Computed values

tetragonal BaWO4 by PBEsol => computed minimum vertical gap between the valence and conduction bands 4.74 eV